Computed values

SevenNet-l3i5 (machine-learned potential) run on tetragonal AgCo₂Ni (space group I4/mmm, No. 139) finished: bulk modulus K = 181 GPa